Simulation summary

crystal  case  functional  remark  result
Cl substituting for W at the tetragonal WSi₂(110)/Ti-terminated TiN(111) coincidence interface  substitutional solute on the W sublattice at 0.4 Å from the interfacial plane, 0.71 nm² per solute, 4:9 supercell matching, rotation 0.2°, in-plane strain in TiN of 1.2% and 0.4%  r2SCAN  not checked against measurements; an idealized interface, with no sites tried inside the TiN; the solute relaxes over 1 Å off that site  segregation energy relative to a substitutional site in bulk WSi₂ (negative = favorable segregation) -1.89 eV
(-111) face of bare monoclinic HfO₂  ordered monolayer of the amine C8H19N (R-NH2 → RNH2*, R = octyl)  optB88-vdW on rev-vdW-DF2 geometries  this kind of calculation missed its lab check  molecular surface concentration (2.29 or 4.58, whichever has the lower energy per molecule) 2.29 molecules/nm²
amorphous phase of InGaZnO₄ (3 K/ps quench)  O atom (bonded to 3 Ga; 2.80 Å from the defect) at an O vacancy holding one H (charge +1; as H on metal; the missing O was bonded to 2 Ga and 2 Zn; nearest metals Zn at 1.6 Å, Zn at 2.2 Å, Ga at 2.3 Å, Ga at 2.6 Å and Ga at 3.5 Å)  LAK on r2SCAN geometries  such values missed their lab check; a learned potential made the glass  ¹⁷O quadrupolar coupling constant C_Q 5.72 MHz
amorphous SiO2 with 4.1 OH per nm²  reaction [C5H8N2]H* + RuO4 → [C5H8N2]ORuO2(OH)* at a full inhibitor layer of 1,3-dimethylimidazol-2-ylidene (bound by IMe + H* → C5H9N2*; 0.7 per nm²), 1.45 nm² cell  rev-vdW-DF2//r2SCAN+rVV10  not checked against measurements; one patch of a glass that a learned potential made; the slab has a lower form  E_TS relative to the separated reactants 0.56 eV; activation barrier from the adsorbed state 1.08 eV; reaction energy to the adsorbed products, relative to the separated reactants -1.45 eV
S on a Si site at the Σ5 (310)[001] symmetric tilt grain boundary of CaF2-type NiSi₂  Γ = 1/0.92 atoms/nm²  PBEsol  not checked against measurements; the fracture surfaces are metastable; the cut leaves faces that lie above the crystal's plain ones  Rice-Wang change in work of separation per solute atom, solute left in its as-cleaved position (negative if embrittling) -0.42 eV
Y⁺ + SH⁻ ion-pair channel in electron collisions with gas-phase Y(SH)  -  ωB97M-V//ωB97X-D3(BJ)  not checked against measurements; a ground state's spin is unsure; spin-contaminated  reaction threshold energy from thermochemistry at 0 K 7.75 eV
gaseous Mo(CO)(N2)  name: carbonyl(dinitrogen)molybdenum  CCSD(T)//ωB97X-D3(BJ)  not checked against measurements; a ground state's spin is unsure; spin-contaminated  EA_vert 0.81 eV
breaking of the Si-N bond of the SiN_x model cluster Si(NH₂)₃-NH₂ by the H₃PO₄/H₃O⁺ pair in water  3 more waters included explicitly, 1 mol dm⁻³ etchant with its components already associated, proceeds associatively  LC-ωPBE-D3(BJ)/SMD//B3LYP-D4  this method missed its lab check; the change with temperature is unreliable; probably overstates the barrier, as another protonated group would leave first; ωB97M-V's Si-N barriers are far below those from measured etch rates  per-bond log10 TST rate (rate in s⁻¹) for 1 M preassociated etchant at T = 80 °C -0.5; per-bond log10 TST rate (rate in s⁻¹) for 1 M preassociated etchant at T = 160 °C 2.1
chlorine incorporated in place of oxygen in an amorphous oxide of In, Ga and Zn in the atomic ratio 3:2:1  charge +1, as a chloride ion, with Cl bonded to Ga at 2.31 Å, Zn at 2.34 Å, In at 2.77 Å, In at 2.77 Å  r2SCAN  a learned potential made the glass  highest harmonic vibrational frequency of the defect atoms (host fixed) 304 cm-1; net atomic charge of that Cl from Bader analysis -0.65 e
SiBr₃Cl* dissociation into SiBr₂Cl* and Br* on the Si-terminated C49-TiSi₂(021) surface (a < c < b)  -  RPBE//rev-vdW-DF2  DFT didn't follow the whole path; the reactant is unbound in this method, so this means little  reaction barrier measured from the adsorbed reactant 0.88 eV
the first transition state in the aqueous cleavage of the Si-O bond of Si(CH3)3-OSiH3 (a cluster model of a low-k organosilicate) by HF  3 further explicit waters, etchant at 1 mol/L, associative path; at this point: Si-F forms and 2 H transfers  ωB97M-V/SMD//B3LYP-D4  -  Si-O Wiberg bond order (bond to the leaving group) 0.49; IAO charge on the central Si atom 1.53 e; net atomic charge of the leaving O from IAO population analysis -1.01 e; WBI of the forming Si–F bond 0.27
gas-phase dissociative electron attachment e⁻ + SiCl(OMe) → SiCl⁻ + OCH3  -  ωB97M-V//ωB97X-D3(BJ)  not checked against measurements  reaction threshold energy from thermochemistry at 0 K 3.71 eV
gas-phase reaction SnCl2(AsH3) → SnCl2 + AsH3  -  a collision-limit estimate on ωB97M-V//PBE0-D3(BJ)  not checked against measurements  common logarithm of an upper bound on the high-pressure-limit rate constant in s⁻¹ at 200 °C 13.0
an isolated pair of neutral Ge and I atoms  lowest electronic state found, relative to the separate atoms  scalar-relativistic LDA  not checked against measurements  potential energy of interaction with the atoms 1.3 Å apart 52.38 eV; potential energy of interaction with the atoms 1.4 Å apart 34.29 eV; potential energy of interaction with the atoms 1.5 Å apart 21.88 eV; potential energy of interaction with the atoms 1.6 Å apart 13.31 eV; potential energy of interaction with the atoms 1.8 Å apart 3.325 eV; potential energy of interaction with the atoms 2 Å apart -1.282 eV
CH4 adsorbed on Si-terminated NbSi2(10-12)  -  rev-vdW-DF2  this method missed its lab check  adsorption energy ΔE_ads (exothermic negative) -0.14 eV
first transition state of In-O bond breaking in the aqueous etching of In₂O₃ by NH₃ (modeled with the In(OH)₂(H₂O)-OIn(OH)₂(H₂O) cluster)  3 further explicit waters, etchant at 1 mol/L, a path on which the metal first binds the new group; at this point: In-N forms  B3LYP-D4/C-PCM  -  In-O bond distance (bond to the leaving group) 2.150 angstrom; imaginary frequency (absolute value) 154 cm-1; In···N distance for the bond being formed 3.041 angstrom; ∠(forming bond, bond to LG) 74 °